Computed values

According to r2SCAN, La₄NiIr intermetallic (C2/m) has a shear modulus G of 11.1 GPa, a Young's modulus (Y) of 28.9 GPa, a Poisson's ratio ν of 0.30, a theoretical density of 6.93 g/cm^3, a bulk modulus of 17.9 GPa and an elastic anisotropy index Aᵁ of 2.4.